Computed values

Formula, System, Theory, Remark, ¹¹⁵In nuclear quadrupole coupling constant (C_Q) [MHz]
amorphous phase of InGaZnO4 (270 K/ps quench), "In atom (bonded to 6 O; 3.28 Å from the defect) at interstitial H (charge +1; as a hydroxyl; nearest metals Ga at 2.4 Å, In at 2.6 Å, In at 2.8 Å, Zn at 2.9 Å and Ga at 3.1 Å)", HSE06 on r2SCAN geometries, "such values missed their lab check, which had only other elements; a learned potential made the glass", 166